Relaxed structures from a DFT study of an O vacancy near the interface of HfO2/SiO2 on Si(001) (model 2)

They can include metastable forms and reference structures, such as a clean host or a free molecule. Learned potentials proposed many of the starting structures, and made any amorphous part.

A periodic cell (H4Hf33O129Si122), relaxed in r2SCAN:
288
Lattice="10.8885 0 0 0 10.8885 0 -0.2638 -0.329 39.0348" pbc="T T T"
O 7.956 7.986 0.171
O 2.733 8.069 0.232
O 2.676 2.578 0.321
Si 9.031 9.175 0.527
Si 7.37 1.626 0.602
Si 1.647 6.889 0.568
Si 1.585 1.429 0.721
Si 8.984 3.44 0.695
Si 6.843 6.881 0.652
Si 3.842 9.187 0.713
Si 3.764 3.716 0.75
Si 10.78 8.022 1.714
Si 5.474 2.525 1.821
Si 10.78 2.536 1.94
Si 8.033 5.239 1.884
Si 2.633 5.312 2.031
Si 2.68 10.729 2.021
Si 8.103 10.76 2.012
Si 5.371 8.035 2.055
Si 9.466 6.639 3.181
Si 1.223 9.34 3.242
Si 4.102 1.209 3.289
Si 1.22 3.947 3.319
Si 6.7 3.917 3.299
Si 9.524 1.15 3.368
Si 4.027 6.63 3.379
Si 6.705 9.438 3.373
Si 2.671 2.578 4.616
Si 8.102 2.555 4.643
Si 2.608 8.01 4.644
Si 8.117 8.006 4.61
Si 5.369 5.253 4.708
Si 10.771 5.316 4.66
Si 10.846 10.679 4.709
Si 5.356 10.758 4.744
Si 1.331 1.196 6.004
Si 9.434 3.93 6.022
Si 6.751 6.647 6.004
Si 1.27 6.652 6.023
Si 9.451 9.341 6.044
Si 3.967 9.365 6.035
Si 6.748 1.226 6.052
Si 3.993 3.915 6.054
Si 5.384 2.575 7.412
Si 10.832 2.558 7.351
Si 2.63 5.297 7.392
Si 8.084 5.291 7.39
Si 5.358 7.994 7.364
Si 10.814 7.993 7.407
Si 2.641 10.732 7.41
Si 8.089 10.726 7.394
Si 4.023 1.197 8.746
Si 9.463 1.211 8.735
Si 1.277 3.923 8.742
Si 6.719 9.347 8.737
Si 6.737 3.951 8.782
Si 9.445 6.637 8.758
Si 3.998 6.653 8.765
Si 1.274 9.365 8.771
Si 2.667 2.573 10.081
Si 8.142 2.599 10.122
Si 5.359 5.302 10.14
Si 10.788 5.267 10.111
Si 2.645 8.021 10.149
Si 8.081 7.995 10.114
Si 5.368 10.71 10.094
Si 10.765 10.703 10.11
Si 1.272 1.2 11.374
Si 6.767 1.187 11.394
Si 4.018 3.911 11.487
Si 1.234 6.635 11.463
Si 6.735 6.654 11.509
Si 9.403 9.35 11.515
Si 4.026 9.389 11.514
Si 9.477 3.956 11.566
Si 2.594 -0.101 12.774
Si 0.025 2.535 12.819
Si 5.446 2.51 12.772
Si 2.607 5.285 12.798
Si 8.039 10.756 12.85
Si 8.055 5.309 12.94
Si 10.745 7.957 12.87
Si 5.424 8.05 12.886
Si 9.495 1.199 14.13
Si 3.973 1.269 14.111
Si 4.005 6.638 14.112
Si 1.265 9.374 14.107
Si 1.373 3.869 14.246
Si 6.728 3.826 14.255
Si 6.668 9.502 14.341
Si 9.349 6.707 14.38
Si 4.959 4.909 15.339
Si 10.544 4.947 15.406
Si 2.807 8.183 15.387
Si 3.386 3.131 15.452
Si 10.656 10.555 15.453
Si 8.379 2.673 15.562
Si 4.875 10.561 15.571
Si 8.283 8.484 15.72
O 9.428 3.872 15.927
O 3.873 9.309 15.925
O 9.536 9.491 16.038
H 0.423 0.306 16.628
O 2.082 7.488 16.669
H 5.264 5.261 16.757
O 0.45 5.353 16.75
O 5.039 0.415 17.025
O 8.049 1.906 16.964
O 3.776 2.722 17.026
O 7.562 8.346 17.206
Si 1.187 6.498 17.56
Si 4.637 1.702 17.945
O 0.016 7.372 18.245
O 7.553 -0.156 18.537
Si 7.599 1.481 18.467
O 6.077 2.094 18.623
O 2.137 5.667 18.583
Si 7.578 9.119 18.641
O 3.877 7.488 19.147
O 3.594 1.518 19.203
O 6.338 8.536 19.544
O 8.902 8.644 19.451
O 4.202 10.004 19.481
O 8.632 2.059 19.581
Si 10.342 7.924 19.644
Si 3.066 6.227 19.765
Si 4.771 8.574 19.947
Si 3.636 0.364 20.306
O 4.175 5.207 20.307
O 0.575 8.802 20.339
O 10.456 3.836 20.608
O 9.951 6.621 20.601
Si 9.634 2.429 20.841
O 6.777 5.822 20.838
O 2.214 -0.09 20.993
O 10.711 1.174 21.021
O 2.013 6.602 20.97
Si 5.405 5.146 21.354
O 4.287 8.399 21.505
O 4.558 0.713 21.575
O 5.54 3.593 21.738
Hf 8.26 6.736 21.758
Hf 1.94 8.548 21.784
O 6.965 10.475 21.754
Hf 0.245 5.277 21.861
Si 0.995 0.58 21.956
O 8.768 2.486 22.223
O 9.127 8.66 22.268
Si 5.7 0.246 22.575
O 6.848 7.998 22.731
Si 7.74 9.398 22.706
O 0.66 10.058 22.74
O 9.2 5.479 22.872
O 5.069 5.803 22.857
O 1.635 1.63 22.953
O 0.57 7.412 23.023
O -0.007 3.748 23.097
O 2.034 5.064 23.172
O 6.129 1.521 23.491
O 2.926 8.246 23.587
Hf 5.39 3.515 23.676
Hf 4.924 7.741 23.679
O 5.429 10.035 23.78
Hf 9.119 3.376 23.963
Hf 10.381 8.93 24.12
O 8.22 10.152 24.057
Hf 1.62 3.242 24.155
O 3.66 2.75 24.324
O 7.194 4.016 24.298
Hf 1.939 6.613 24.519
O 8.942 7.806 25.078
O 3.811 6.568 25.205
Hf 6.732 0.392 25.261
O 8.271 1.886 25.315
O -0.11 2.466 25.264
O 0.597 5.286 25.368
O 6.14 7.526 25.372
O 0.144 10.33 25.482
O 0.66 7.885 25.655
O 5.182 4.347 25.871
O 9.079 4.53 25.967
O 5.799 1.931 26.129
O 2.078 3.491 26.159
Hf 9.96 6.389 26.178
Hf 9.826 0.867 26.323
Hf 3.844 2.578 26.424
Hf 7.135 3.618 26.401
Hf 7.464 8.543 26.566
O 5.799 10.033 26.563
O 8.257 10.46 26.565
Hf 5.122 6.247 26.783
O 2.934 0.877 27.06
Hf 0.245 3.752 27.061
Hf 1.336 9.599 27.229
O 3.165 8.638 27.357
O 6.833 5.258 27.536
O 8.882 7.513 27.593
O 9.723 2.368 27.714
O 0.031 0.08 27.95
O -0.136 5.606 27.919
O 6.1 7.855 27.979
O 3.761 6.006 28.233
O 7.216 2.779 28.286
O 3.832 3.259 28.324
Hf 4.671 9.786 28.253
O 1.112 2.698 28.542
O 0.738 8.125 28.499
O 4.676 0.764 29.03
Hf 2.758 1.574 29.085
Hf 2.672 7.513 29.235
O 2.361 10.221 29.172
Hf 9.929 7.131 29.345
Hf 10.408 1.392 29.471
Hf 7.17 4.439 29.519
O 6.492 9.96 29.512
O 8.536 0.72 29.584
Hf 6.561 1.251 29.563
O 8.865 5.423 29.758
O 4.362 8.415 29.805
Hf 4.054 4.548 29.955
O 5.841 5.861 29.964
Hf 6.321 7.913 30.163
O 5.65 3.079 30.255
O 8.419 8.238 30.264
O 1.345 1.177 30.496
O 2.637 5.853 30.475
O 2.898 3.051 30.804
O 10.377 10.351 30.769
O -0.148 6.401 31.015
O 1.823 8.166 31.03
O 10.446 2.828 31.062
Hf 1.515 10.132 31.178
Hf 8.358 10.216 31.175
O 7.837 3.766 31.365
O 6.949 1.036 31.513
Hf 9.695 4.694 31.575
O 3.32 10.468 31.909
Hf 1.36 2.65 32.015
O 4.926 4.66 32.104
Hf 1.596 6.483 32.236
Hf 6.132 2.819 32.323
O 5.681 7.361 32.254
O 0.849 4.539 32.483
O 1.068 0.66 32.913
O 4.684 1.583 32.902
Si 6.396 8.823 32.853
Si 4.88 6.04 32.983
O 8.789 10.339 33.147
Si 4.176 0.083 33.175
O 3.354 6.459 33.19
O 9.017 5.366 33.279
O 5.286 9.833 33.515
O 0.619 7.56 33.571
O 7.412 8.409 34.091
O 6.58 3.353 34.153
O 5.741 5.855 34.327
Si 1.675 0.849 34.406
O 1.61 2.557 34.361
O 3.148 0.223 34.471
Si 8.543 9.523 34.53
Si 9.268 5.14 34.848
O 10.223 3.811 34.99
Si 6.423 4.615 35.125
Si 0.047 7.646 35.062
O 9.932 8.917 35.139
Si 0.838 3.544 35.499
O 10.05 6.369 35.512
O 0.795 0.354 35.652
O 1.665 4.894 35.725
O 7.897 4.985 35.679
O 7.913 10.376 35.781
O 1.332 7.55 36.087
O 5.45 4.361 36.384
Si 1.925 6.172 36.723
O 0.766 2.646 36.841
O 3.537 6.219 36.931
Si 0.251 1.11 36.989
O 9.538 1.069 37.056
Si 8.362 -0.036 37.255
Si 4.682 5.215 37.508
O 7.139 0.67 38.083
O 1.141 5.876 38.128
O 9.001 9.633 38.14
O 0.855 0.446 38.324
H 9.102 3.499 38.346
O 3.963 4.099 38.411
O 5.766 6.059 38.363
H 4.206 9.45 38.538

A periodic cell (H4Hf33O129Si122, charge +1, net moment 1 μB), relaxed in r2SCAN:
288
Lattice="10.8885 0 0 0 10.8885 0 -0.2638 -0.329 39.0348" pbc="T T T"
O 7.991 7.969 0.115
O 2.7 8.076 0.211
O 2.735 2.576 0.254
Si 9.059 9.156 0.508
Si 7.392 1.612 0.601
Si 3.848 3.703 0.649
Si 1.64 6.884 0.591
Si 6.884 6.85 0.587
Si 1.648 1.436 0.707
Si 9.014 3.426 0.679
Si 3.842 9.17 0.676
Si 10.789 8.015 1.726
Si 5.504 2.514 1.803
Si 10.824 2.527 1.911
Si 8.061 5.226 1.86
Si 2.7 5.289 1.962
Si 5.395 8.006 1.984
Si 2.717 10.722 2.005
Si 8.133 10.74 1.992
Si 9.483 6.62 3.172
Si 1.252 9.335 3.228
Si 9.564 1.134 3.339
Si 4.137 1.197 3.272
Si 1.277 3.935 3.273
Si 6.73 3.906 3.278
Si 4.065 6.611 3.336
Si 6.726 9.404 3.329
Si 8.135 2.536 4.614
Si 2.701 2.56 4.593
Si 10.815 5.295 4.624
Si 2.641 7.988 4.608
Si 8.132 7.985 4.59
Si 5.395 5.237 4.684
Si -0.016 10.665 4.694
Si 5.389 10.73 4.711
Si 1.359 1.18 5.984
Si 6.778 1.202 6.021
Si 4.019 3.897 6.031
Si 9.471 3.909 5.989
Si 1.3 6.633 5.994
Si 6.773 6.626 5.986
Si 3.995 9.342 6.006
Si 9.472 9.322 6.019
Si -0.032 2.537 7.33
Si 5.379 7.971 7.344
Si 5.409 2.549 7.383
Si 2.652 5.275 7.369
Si 8.113 5.266 7.361
Si 10.837 7.97 7.379
Si 2.666 10.707 7.384
Si 8.111 10.704 7.372
Si 4.046 1.173 8.722
Si 9.486 1.188 8.713
Si 1.299 3.901 8.721
Si 4.017 6.63 8.743
Si 9.468 6.612 8.733
Si 1.295 9.342 8.746
Si 6.739 9.325 8.715
Si 6.762 3.924 8.754
Si 2.685 2.545 10.059
Si 8.161 2.572 10.1
Si 10.806 5.241 10.089
Si 5.378 5.273 10.112
Si 2.661 7.996 10.127
Si 8.1 7.968 10.09
Si 5.386 10.684 10.073
Si 10.785 10.677 10.087
Si 1.288 1.173 11.355
Si 6.785 1.159 11.374
Si 1.249 6.609 11.442
Si 4.036 3.883 11.463
Si 9.493 3.929 11.545
Si 6.75 6.625 11.482
Si 9.421 9.322 11.492
Si 4.041 9.363 11.493
Si 5.461 2.479 12.75
Si 0.036 2.504 12.803
Si 2.621 5.255 12.775
Si 8.055 10.724 12.83
Si 2.605 10.756 12.757
Si 8.063 5.277 12.915
Si 10.757 7.927 12.85
Si 5.438 8.02 12.862
Si 3.985 1.24 14.089
Si 9.506 1.166 14.118
Si 4.018 6.608 14.089
Si 1.273 9.343 14.092
Si 1.382 3.843 14.227
Si 6.74 3.794 14.236
Si 6.68 9.469 14.321
Si 9.352 6.678 14.355
Si 4.972 4.88 15.317
Si 3.398 3.104 15.425
Si 10.542 4.917 15.378
Si 2.82 8.152 15.366
Si 10.663 10.519 15.443
Si 8.386 2.638 15.548
Si 4.886 10.527 15.544
Si 8.288 8.453 15.709
O 9.436 3.836 15.911
O 3.885 9.277 15.908
O 9.541 9.457 16.037
H 0.43 0.268 16.619
H 5.274 5.229 16.737
O 0.422 5.346 16.732
O 2.106 7.454 16.659
O 5.059 0.372 17.009
O 8.056 1.881 16.965
O 3.791 2.691 17.002
O 7.568 8.316 17.208
Si 1.182 6.478 17.529
Si 4.641 1.661 17.913
O 0.023 7.377 18.22
Si 7.596 1.448 18.458
O 7.574 10.696 18.549
O 6.072 2.047 18.622
O 2.101 5.625 18.568
Si 7.564 9.086 18.638
O 3.91 7.378 19.14
O 3.577 1.461 19.157
O 8.853 8.553 19.494
O 4.105 9.918 19.455
O 8.619 2.019 19.593
Si 10.337 7.889 19.62
O 6.311 8.537 19.555
Si 3.046 6.146 19.747
Si 4.737 8.517 19.927
Si 3.604 0.317 20.263
O 4.117 5.091 20.309
O 0.545 8.775 20.348
O 9.961 6.583 20.578
O 10.451 3.763 20.653
O 6.718 5.797 20.776
Si 9.611 2.363 20.855
O 2.198 -0.115 21.006
O 2.003 6.553 20.955
O 10.684 1.11 21.06
Si 5.38 5.076 21.317
O 4.556 0.684 21.506
O 4.23 8.35 21.487
Hf 8.21 6.734 21.645
O 5.59 3.537 21.732
Hf 1.942 8.49 21.748
Hf 0.197 5.242 21.863
O 6.948 10.481 21.871
Si 0.983 0.528 21.979
O 8.742 2.418 22.243
O 9.034 8.687 22.341
Si 5.609 0.218 22.596
O 6.756 7.92 22.673
O 9.097 5.46 22.777
O 5.037 5.719 22.838
Si 7.601 9.324 22.805
O 0.667 9.993 22.756
O 1.596 1.591 22.993
O 0.542 7.321 22.993
O -0.08 3.779 23.187
O 2.003 5.006 23.183
O 5.978 1.488 23.555
O 2.875 8.164 23.577
Hf 5.375 3.558 23.664
Hf 4.869 7.696 23.662
O 5.254 9.978 23.742
Hf 9.033 3.32 23.971
Hf 10.349 8.803 24.025
Hf 1.559 3.196 24.189
O 7.891 9.915 24.293
O 3.642 2.874 24.389
O 7.146 3.998 24.38
Hf 1.947 6.538 24.518
O 8.907 7.659 24.994
O 3.817 6.507 25.219
Hf 6.533 0.39 25.33
O 8.174 1.842 25.31
O 10.707 2.409 25.296
O 6.112 7.546 25.343
O 0.599 5.241 25.421
O -0.149 10.231 25.429
O 0.603 7.817 25.602
O 5.237 4.403 25.971
O 9.047 4.474 25.985
O 5.76 1.981 26.239
O 2.004 3.426 26.213
Hf 9.933 6.326 26.16
Hf 9.688 0.846 26.338
Hf 7.544 8.576 26.419
Hf 3.879 2.847 26.487
Hf 7.15 3.572 26.531
O 5.553 10.017 26.548
O 8.048 10.537 26.708
Hf 5.223 6.301 26.799
Hf 0.169 3.702 27.084
Hf 0.985 9.402 27.094
O 3.224 1.101 27.234
O 2.875 8.479 27.248
O 9.025 7.66 27.503
O 9.627 2.365 27.747
O 6.837 5.205 27.686
Hf 3.997 10.134 27.846
O -0.099 0.037 27.902
O 10.635 5.541 27.937
O 6.408 7.77 27.946
O 3.907 6.126 28.281
O 7.05 2.757 28.488
O 3.852 3.448 28.46
O 1.088 2.645 28.554
O 0.666 8.049 28.634
Hf 2.649 7.598 29.13
Hf 2.856 1.772 29.236
O 2.275 10.277 29.175
O 4.667 0.713 29.259
Hf 9.857 7.077 29.319
O 4.381 8.643 29.441
Hf 10.451 1.359 29.462
O 8.535 0.777 29.666
Hf 7.057 4.433 29.694
Hf 6.507 1.231 29.807
O 8.801 5.391 29.822
Hf 6.228 8.045 29.946
Hf 3.923 4.754 30.022
O 2.253 5.814 30.111
O 5.724 5.874 30.218
O 6.623 9.994 30.177
O 8.404 8.215 30.294
O 1.414 1.235 30.559
O 5.584 3.163 30.631
O 10.482 10.367 30.714
O 2.877 3.186 30.917
O 10.438 2.815 31.085
O -0.183 6.487 31.063
O 2.034 8.186 31.066
Hf 8.511 10.16 31.121
Hf 1.631 10.153 31.159
O 7.87 3.775 31.494
Hf 9.707 4.705 31.582
O 7.13 1.072 31.746
O 3.394 10.487 32.01
Hf 1.319 2.657 32.073
Hf 1.59 6.442 32.066
O 5.886 7.642 32.237
O 3.698 5.874 32.251
O 0.828 4.565 32.48
Hf 6.387 2.681 32.553
O 1.073 0.647 32.938
O 4.712 1.666 32.992
Si 5.013 6.359 33.022
O 8.672 10.057 33.092
Si 4.184 0.184 33.28
O 9.078 5.454 33.263
O 5.901 5.064 33.48
O 0.877 7.426 33.621
O 5.359 9.994 33.687
Si 5.89 8.492 33.755
O 4.839 7.357 34.321
Si 1.637 0.876 34.441
O 1.546 2.587 34.37
O 7.335 8.347 34.436
O 3.134 0.308 34.548
O 6.845 2.975 34.465
Si 8.561 9.451 34.58
Si 9.277 5.209 34.83
O 10.184 3.855 35.03
Si 6.481 4.448 34.967
O 10.018 8.877 35.016
Si 0.15 7.617 35.051
Si 0.809 3.584 35.533
O 7.816 5.154 35.523
O 10.088 6.395 35.523
O 0.739 0.379 35.662
O 1.665 4.923 35.741
O 8.043 10.428 35.767
O 5.316 4.622 36.044
O 1.362 7.574 36.145
Si 1.91 6.179 36.789
O 0.77 2.674 36.859
Si 0.259 1.137 37.028
O 3.507 6.238 37.035
O 9.552 1.122 37.14
Si 8.404 -0.016 37.283
Si 4.717 5.23 37.424
O 7.143 0.648 38.072
O 9.042 9.623 38.118
O 1.087 5.86 38.153
O 0.91 0.44 38.313
H 9.111 3.501 38.328
O 4.133 3.988 38.269
O 5.87 5.992 38.256
H 4.186 9.425 38.486

A periodic cell (H4Hf33O129Si122), relaxed in r2SCAN:
288
Lattice="10.8885 0 0 0 10.8885 0 -0.2638 -0.329 39.0348" pbc="T T T"
O 7.965 8.043 0.145
O 2.723 8.126 0.224
O 2.708 2.634 0.336
Si 9.032 9.239 0.502
Si 7.377 1.702 0.613
Si 1.642 6.941 0.559
Si 6.856 6.93 0.621
Si 1.629 1.473 0.728
Si 9.001 3.507 0.699
Si 3.794 3.78 0.741
Si 3.844 9.233 0.7
Si 10.779 8.08 1.701
Si 5.487 2.586 1.831
Si 10.799 2.579 1.923
Si 8.041 5.298 1.882
Si 2.644 5.367 2.015
Si 5.38 8.076 2.03
Si 2.704 10.771 2.031
Si 8.108 10.815 2
Si 9.475 6.693 3.175
Si 1.232 9.384 3.236
Si 4.122 1.257 3.293
Si 1.238 3.99 3.303
Si 6.716 3.973 3.301
Si 9.539 1.196 3.355
Si 4.039 6.678 3.366
Si 6.714 9.479 3.355
Si 2.681 2.62 4.611
Si 8.117 2.598 4.635
Si 10.784 5.357 4.644
Si 2.618 8.05 4.634
Si 8.123 8.051 4.603
Si 5.375 5.299 4.704
Si 10.854 10.721 4.702
Si 5.372 10.795 4.737
Si 1.341 1.235 5.997
Si 6.763 1.264 6.043
Si 4.002 3.954 6.05
Si 9.449 3.97 6.012
Si 1.281 6.688 6.012
Si 6.76 6.689 5.998
Si 3.977 9.403 6.026
Si 9.459 9.382 6.036
Si -0.048 2.594 7.344
Si 5.393 2.608 7.403
Si 2.636 5.332 7.387
Si 8.092 5.326 7.38
Si 5.365 8.03 7.359
Si 10.821 8.026 7.396
Si 2.648 10.766 7.402
Si 8.097 10.762 7.389
Si 4.032 1.228 8.738
Si 9.472 1.244 8.728
Si 1.285 3.955 8.737
Si 9.453 6.668 8.75
Si 6.726 9.38 8.731
Si 6.745 3.981 8.773
Si 4.005 6.685 8.758
Si 1.282 9.395 8.762
Si 2.672 2.599 10.074
Si 8.147 2.627 10.115
Si 5.364 5.327 10.131
Si 10.793 5.295 10.104
Si 2.649 8.049 10.142
Si 8.085 8.021 10.106
Si 5.372 10.737 10.089
Si 10.771 10.729 10.101
Si 1.279 1.221 11.366
Si 6.772 1.212 11.388
Si 4.023 3.935 11.479
Si 1.24 6.66 11.457
Si 6.739 6.677 11.5
Si 4.03 9.413 11.509
Si 9.409 9.373 11.507
Si 9.482 3.98 11.559
Si 2.596 -0.081 12.771
Si 5.447 2.531 12.766
Si 0.028 2.552 12.81
Si 2.61 5.303 12.791
Si 8.042 10.775 12.841
Si 8.055 5.327 12.931
Si 10.748 7.977 12.863
Si 5.426 8.068 12.879
Si 9.499 1.215 14.122
Si 3.978 1.286 14.108
Si 4.009 6.651 14.107
Si 1.268 9.391 14.104
Si 1.376 3.881 14.238
Si 6.729 3.844 14.25
Si 6.673 9.516 14.332
Si 9.352 6.722 14.369
Si 4.96 4.922 15.339
Si 10.541 4.954 15.39
Si 2.809 8.194 15.382
Si 10.656 10.57 15.449
Si 3.389 3.142 15.457
Si 8.377 2.683 15.554
Si 4.879 10.57 15.56
Si 8.286 8.494 15.71
O 9.425 3.883 15.921
O 3.877 9.319 15.915
O 9.534 9.505 16.033
H 0.42 0.32 16.626
O 0.452 5.362 16.73
O 2.092 7.495 16.667
H 5.267 5.277 16.756
O 5.043 0.418 17.018
O 8.042 1.906 16.953
O 3.773 2.724 17.032
O 7.565 8.342 17.195
Si 1.186 6.503 17.545
Si 4.635 1.697 17.944
O 0.01 7.375 18.224
Si 7.595 1.472 18.455
O 7.549 10.722 18.528
O 6.076 2.088 18.622
O 2.121 5.658 18.571
Si 7.575 9.109 18.633
O 3.892 7.439 19.144
O 3.594 1.489 19.201
O 8.896 8.627 19.447
O 6.336 8.518 19.534
O 4.183 9.963 19.462
O 8.634 2.044 19.565
Si 10.336 7.901 19.632
Si 3.059 6.189 19.757
Si 4.768 8.541 19.938
Si 3.629 0.324 20.293
O 4.15 5.147 20.292
O 0.571 8.766 20.339
O 10.472 3.795 20.609
O 9.947 6.584 20.571
Si 9.64 2.39 20.826
O 6.754 5.771 20.805
O 2.208 -0.13 20.985
O 10.705 1.125 20.992
O 2.012 6.568 20.967
Si 5.389 5.09 21.333
O 4.28 8.37 21.496
O 4.554 0.659 21.565
O 5.531 3.539 21.72
Hf 8.243 6.688 21.713
O 6.962 10.422 21.742
Hf 1.936 8.51 21.782
Si 0.981 0.534 21.94
Hf 0.238 5.251 21.854
O 8.78 2.438 22.211
O 9.118 8.604 22.254
Si 5.698 0.195 22.563
O 6.837 7.942 22.707
Si 7.73 9.339 22.691
O 0.648 10.015 22.732
O 9.178 5.44 22.834
O 5.057 5.751 22.833
O 1.606 1.594 22.934
O 0.559 7.367 23.022
O -0.018 3.74 23.112
O 2.026 5.03 23.176
O 6.136 1.47 23.47
O 2.919 8.204 23.584
Hf 5.385 3.452 23.659
Hf 4.915 7.681 23.662
O 5.432 9.989 23.776
Hf 9.112 3.33 23.952
O 8.215 10.083 24.047
Hf 1.613 3.196 24.143
Hf 10.354 8.88 24.104
O 3.649 2.691 24.295
O 7.188 3.965 24.279
Hf 1.932 6.573 24.522
O 8.934 7.745 25.085
O 3.812 6.512 25.183
Hf 6.727 0.332 25.25
O 8.265 1.831 25.3
O -0.115 2.417 25.258
O 6.128 7.468 25.349
O 0.606 5.263 25.406
O 0.114 10.29 25.462
O 0.645 7.859 25.657
O 5.171 4.28 25.852
O 9.089 4.478 25.942
O 5.785 1.873 26.085
O 2.074 3.429 26.143
Hf 9.946 6.337 26.205
Hf 9.812 0.828 26.321
Hf 3.836 2.505 26.398
Hf 7.13 3.553 26.374
Hf 7.447 8.485 26.543
O 5.806 9.987 26.585
O 8.252 10.405 26.554
Hf 5.114 6.171 26.766
O 2.941 0.804 27.05
Hf 0.248 3.702 27.059
Hf 1.278 9.524 27.181
O 3.111 8.611 27.301
O 6.871 5.204 27.474
O 8.853 7.49 27.615
O 9.722 2.33 27.715
O 0.026 0.027 27.939
O -0.173 5.542 27.945
O 6.058 7.812 27.946
O 3.68 5.946 28.145
Hf 4.603 9.684 28.223
O 7.194 2.687 28.251
O 3.842 3.172 28.296
O 1.12 2.618 28.525
O 0.689 8.075 28.474
O 4.696 0.651 29.018
Hf 2.771 1.494 29.069
Hf 2.607 7.425 29.194
O 2.394 10.163 29.198
Hf 9.88 7.094 29.377
Hf 10.426 1.345 29.465
Hf 7.159 4.334 29.478
O 8.543 0.664 29.555
Hf 6.553 1.167 29.598
O 4.311 8.31 29.728
O 8.799 5.416 29.767
O 5.771 5.714 29.778
O 6.501 9.845 29.811
Hf 4.027 4.477 29.917
Hf 6.25 7.745 30.146
O 5.646 2.978 30.223
O 2.599 5.784 30.427
O 8.373 8.162 30.398
O 1.363 1.108 30.501
O 2.887 2.986 30.766
O 10.385 10.314 30.779
O 10.451 2.789 31.039
O -0.149 6.339 30.995
O 1.785 8.113 30.993
Hf 8.406 10.143 31.123
Hf 1.575 10.08 31.214
O 7.82 3.728 31.342
O 6.979 1.019 31.539
Hf 9.676 4.653 31.562
Hf 1.368 2.625 32.002
O 4.907 4.592 32.006
O 5.715 7.222 31.96
O 3.327 10.293 32.098
Hf 1.608 6.443 32.23
Hf 6.103 2.775 32.306
O 0.848 4.505 32.471
O 4.566 1.603 32.822
Si 4.941 6.045 32.799
O 1.068 0.66 32.927
O 3.402 6.438 33.077
O 8.597 10.039 33.092
Si 4.158 0.12 33.292
O 9.032 5.319 33.272
O 0.622 7.532 33.558
O 5.399 10.092 33.803
O 6.534 3.311 34.141
O 5.809 5.842 34.15
Si 1.627 0.895 34.434
O 1.583 2.594 34.352
O 3.11 0.313 34.567
Si 8.491 9.531 34.623
O 7.245 8.484 34.709
Si 5.617 8.782 34.824
Si 9.257 5.137 34.851
O 10.22 3.823 35.049
Si 6.401 4.628 35.045
Si 0.029 7.656 35.042
O 9.928 8.935 35.124
Si 0.856 3.59 35.507
O 10.019 6.389 35.496
O 7.867 4.973 35.642
O 8.09 -0.229 35.748
O 0.7 0.425 35.656
O 1.67 4.953 35.704
O 1.306 7.588 36.077
O 5.394 4.459 36.293
Si 1.915 6.222 36.72
O 0.859 2.706 36.861
Si 0.296 1.191 37.037
O 3.518 6.278 36.959
O 9.596 1.227 37.248
Si 8.418 0.112 37.288
Si 4.687 5.274 37.479
O 7.146 0.763 38.084
O 1.126 5.922 38.123
O 8.994 9.709 38.116
O 0.957 0.477 38.318
O 5.796 6.098 38.323
H 9.103 3.593 38.355
O 4.014 4.134 38.394
H 4.203 9.5 38.524
